According to PET-OMat-S (machine-learned potential), a neutral In vacancy in Ba5InSi2 [I4/mcm, #140] (relative to the pure elements, supercell of 32 atoms) has a formation energy of 0.97 eV.